Calculated properties

## Rb4CoBr6 (space group Cc, monoclinic)
r²SCAN+U+rVV10 results
NN Co–Br separation: 2.38 Å
NN Rb–Br separation: 3.26 Å

## InGaF4 (space group C2/c, monoclinic)
DFT (r2SCAN) results
Ga 4p orbital occupancy per atom: 0.6
VBM-referenced center of mass of the occupied Ga 4p partial DOS: -6.73 eV
F 2p orbital occupancy per atom: 5.6
VBM-referenced center of mass of the occupied F 2p partial DOS: -5.30 eV

## SrAg2InAl (space group Imm2, orthorhombic)
DFT (r2SCAN) results
ε″ (interband, 0.5 eV): 26
ε″ (interband, 0.75 eV): 34
ε″ (interband, 1 eV): 28
ε″ (interband, 1.25 eV): 25
ε″ (interband, 1.5 eV): 27
ε″ (interband, 2 eV): 17

## V2AsN (space group P63/mmc)
DFT (r2SCAN) results
remark: With all its spins parallel, the crystal lies 43 meV per spin above this order in r2SCAN, which is far less than in the model. So its spins don't follow the model, and none of these values can be relied on
paramagnetic Curie–Weiss temperature: -290 K

## Hf3Fe2Co (space group P4/mmm, tetragonal)
DFT (r2SCAN) results
average Hf Bader charge: 1.30 e
average Fe Bader charge: -1.31 e
average Co Bader charge: -1.28 e

## Mg3Ni2Zn (space group Fd-3m)
DFT (r2SCAN) results
size of the Ni NMR quadrupolar coupling CQ: 4.67 MHz
highest ν_NQR(Ni): 2.33 MHz
principal EFG component Vzz at the Zn site: -4.77 ×10²¹ V/m²
η of the EFG at Zn: 0.00
size of the Zn NMR quadrupolar coupling CQ: 14.1 MHz
highest ν_NQR(Zn): 4.22 MHz

## YRhP (space group I4_1md, tetragonal)
DFT (r2SCAN) results
unscreened free-carrier plasma energy ħω_p: 3.73 eV
unscreened plasma energy (minimum over polarisation directions): 2.94 eV
lowest plasmon frequency: 16.85 eV
quasi-static Q_LSPR (−ε1/ε2) at 633 nm: 0.03
total solar absorptance of an opaque surface: 46 %
daylight transmittance of a 10 nm film: 28 %

## GaP3O9 (space group P21/c)
DFT (r2SCAN) results
mean Bader atomic volume of gallium: 6.6 Å^3
mean Bader atomic volume of phosphorus: 2.8 Å^3
mean Bader atomic volume of oxygen: 16.3 Å^3